Simulation summary

| crystal | space group | functional | bulk modulus [GPa] |
|---|---|---|---|
| Pt7Sn3 | C2/m | DFT-r2SCAN | 175 |